* Be1 Mg2 Se4 Zn1 in #121: HISS+SOC mean atomic volume 23 Å3/atom
* O2 Sc1 in #2, under uniaxial strain of +3% in the [001] direction: DFT-r2SCAN mean atomic volume 11 Å3/atom
* Al1 Cu4 in #65: DFT-HSE06 mean atomic volume 14 Å3/atom
* Ga2 La1 Ti2 in #139: DFT-PBEsol mean atomic volume 21 Å3/atom